DFT results

## W(NtBu)2(NMe2)2 adsorbed on α-cristobalite SiO2(101) with 4.9 F per nm², coverage 0.61 per nm², intact
r2SCAN+rVV10 results
shortest nonbonded distance from adsorbate W to surface F: 3.78 Å